First-principles data

reaction H2* → 2 H* on Al-terminated θ-CuAl2(001) precovered with 7.5 I per nm², supercell area of 1.46 nm² / harmonic transition-state theory on optB88-vdW//rev-vdW-DF2 (remark: the same calculation in rev-vdW-DF2 missed its lab check on clean surfaces' barriers; the surface itself rearranges; the layer rearranges into a higher form than its reference, and a lower one may exist; may include a further rebuilding of the surface) / log10(kf/s⁻¹) at 200 °C -3.9 / log10(kf/s⁻¹) at 300 °C -1.6 / log10(kf/s⁻¹) at 400 °C -0.1 / log10 of the backward rate constant in site⁻¹ s⁻¹ at 300 °C and unit coverages 4.6 / log10(reaction probability per collision from the gas) at 300 °C, site blocking by the layer ignored -12.5
reaction Pt(CH3)3(Cp)* + O* → Pt(CH3)3* + cyclo[CH(O)CHCHCHCH]* on Pt(111) / harmonic transition-state theory on rev-vdW-DF2 (remark: this method missed its lab check on barriers; only an estimate, as no saddle converged) / log10(kf/s⁻¹) at 200 °C, per site at unit coverages 8.0 / log10(kf/s⁻¹) at 300 °C, per site at unit coverages 9.0 / log10(kf/s⁻¹) at 400 °C, per site at unit coverages 9.7 / log10 of the backward rate constant in site⁻¹ s⁻¹ at 300 °C and unit coverages -9.3
surface reaction SiH3N(CH3)2* → SiH2N(CH3)2* + H* on silicon-terminated Mo3Si(110) precovered with 3.7 N(CH3)2/nm², supercell area of 1.35 nm² / harmonic transition-state theory on optB88-vdW//rev-vdW-DF2 (remark: the same calculation in rev-vdW-DF2 missed its lab check on clean surfaces' barriers; the layer rearranges into a higher form than its reference, and a lower one may exist; the search may have missed a lower arrangement of the layer; may be too fast, as any rise to the separated fragments isn't counted) / log10(kf/s⁻¹) at 200 °C 11.9 / log10(kf/s⁻¹) at 300 °C 12.1 / log10(kf/s⁻¹) at 400 °C 12.4
reaction TiCpCl3* → TiCpCl2* + Cl* on Al-terminated γ-TiAl(110) precovered with 6.6 H per nm², supercell area of 1.37 nm² / harmonic transition-state theory on r²SCAN+rVV10//rev-vdW-DF2 (remark: the same calculation in rev-vdW-DF2 missed its lab check on clean surfaces' barriers; the energy of spin polarization is rev-vdW-DF2's; the layer rearranges into a lower form than its reference; counts from the reactant's rearranged layer; the top may be too high, as its layer is in a higher form than the reactant's; the slab's lower magnetic state isn't used; may be too fast, as any rise to the separated fragments isn't counted) / log10(kf/s⁻¹) at 200 °C 11.9 / log10(kf/s⁻¹) at 300 °C 12.0 / log10(kf/s⁻¹) at 400 °C 12.1
SiH3Cl* dissociation to SiH2Cl* + H* over I-precovered (5.9 nm⁻²), Si-terminated C54-TiSi2(111), supercell area of 1.36 nm² / harmonic transition-state theory on r²SCAN+rVV10//rev-vdW-DF2 (remark: the same calculation in rev-vdW-DF2 missed its lab check on clean surfaces' barriers; the layer has a lower arrangement that the search missed; the saddle has no imaginary mode on a rigid slab; the surface itself rearranges; the layer rearranges into a higher form than its reference, and a lower one may exist) / log10(kf/s⁻¹) at 200 °C 6.5 / log10(kf/s⁻¹) at 300 °C 7.2 / log10(kf/s⁻¹) at 400 °C 7.7
reaction ScCp2Cl* + H* → ScCp2* + HCl* on Al/Sc-terminated Al3Sc(111) precovered with 10.3 H per nm², supercell area of 2.03 nm² / harmonic transition-state theory on rev-vdW-DF2 (remark: this method missed its lab check on clean surfaces' barriers; the saddle has no imaginary mode on a rigid slab; may be too fast, as any rise to the separated fragments isn't counted) / log10(kf/s⁻¹) at 200 °C, per site at unit coverages -6.1 / log10(kf/s⁻¹) at 300 °C, per site at unit coverages -2.8 / log10(kf/s⁻¹) at 400 °C, per site at unit coverages -0.4
reaction AlCl3* + CuCl* → AlCl4* + Cu* on Al/Cu-terminated η2-CuAl(001) (axes b < c < a) / harmonic transition-state theory on rev-vdW-DF2 (remark: this method missed its lab check on barriers; only an estimate, as no saddle converged; further bonds break past the saddle) / log10(kf/s⁻¹) at 200 °C, per site at unit coverages 6.3 / log10(kf/s⁻¹) at 300 °C, per site at unit coverages 7.3 / log10(kf/s⁻¹) at 400 °C, per site at unit coverages 8.1 / log10 of the backward rate constant in site⁻¹ s⁻¹ at 300 °C and unit coverages 12.3
reaction Ni(iPr-amd)2* → Ni(iPr-amd)* + iPr-amd* on Ni/Si-terminated NiSi(111) precovered with 3.9 I per nm², 1.54 nm² cell, iPr-amd: N,N'-diisopropylacetamidinate / harmonic transition-state theory on rev-vdW-DF2 (remark: this method missed its lab check on clean surfaces' barriers; the surface itself rearranges; the layer rearranges into a higher form than its reference, and a lower one may exist; close to its periodic image, so may depend on the cell's size; the path may rise further; a lower path may have been missed; getting through the layer probably has a higher barrier; only an estimate, as no saddle converged; may be too fast, as any rise to the separated fragments isn't counted) / log10(kf/s⁻¹) at 200 °C 2.5 / log10(kf/s⁻¹) at 300 °C 3.3 / log10(kf/s⁻¹) at 400 °C 3.9 / log10(reaction probability per collision from the gas) at 300 °C, site blocking by the layer ignored -4.1
*Ru(CO)4 → *Ru(CO)3 + *CO on Ru(0001) (CO precoverage 7.9 nm⁻²), supercell area of 1.02 nm² / harmonic transition-state theory on r²SCAN+rVV10//rev-vdW-DF2 (remark: the same calculation in rev-vdW-DF2 missed its lab check on clean surfaces' barriers; a ligand is bound by another atom than usual; only an estimate, as no saddle converged; may be too fast, as any rise to the separated fragments isn't counted) / log10(kf/s⁻¹) at 200 °C 9.4 / log10(kf/s⁻¹) at 300 °C 9.9 / log10(kf/s⁻¹) at 400 °C 10.3
reaction CoO(Cp)* → Co(Cp)* + O* on Co(0001) / harmonic transition-state theory on optB88-vdW//rev-vdW-DF2 (remark: the same calculation in rev-vdW-DF2 missed its lab check on barriers) / log10(kf/s⁻¹) at 200 °C 8.6 / log10(kf/s⁻¹) at 300 °C 9.4 / log10(kf/s⁻¹) at 400 °C 9.9 / log10 of the backward rate constant in site⁻¹ s⁻¹ at 300 °C and unit coverages 8.9
TiI4* + SiI3* → TiI3* + SiI4* on Si-terminated TiSi(210), indexed in the b < c < a setting / harmonic transition-state theory on optB88-vdW//rev-vdW-DF2 (remark: the same calculation in rev-vdW-DF2 missed its lab check on barriers; an adsorbate has partly split; further bonds break past the saddle) / log10(kf/s⁻¹) at 200 °C, per site at unit coverages 7.1 / log10(kf/s⁻¹) at 300 °C, per site at unit coverages 8.1 / log10(kf/s⁻¹) at 400 °C, per site at unit coverages 8.8 / log10 of the backward rate constant in site⁻¹ s⁻¹ at 300 °C and unit coverages 8.9
reaction Mo(N(CH3)2)4* → Mo(CH3NCH2)(N(CH3)2)3* + H* on Si-terminated tetragonal MoSi2(112) precovered with 4.8 CH3 per nm², supercell area of 1.65 nm² / harmonic transition-state theory on RPBE//rev-vdW-DF2 (remark: the barrier may be too high, as the path starts above the reactants' lowest state; may be too fast, as any rise to the separated fragments isn't counted; the reactant is unbound in this method, so this means little) / log10(kf/s⁻¹) at 200 °C -26.8 / log10(kf/s⁻¹) at 300 °C -20.2 / log10(kf/s⁻¹) at 400 °C -15.5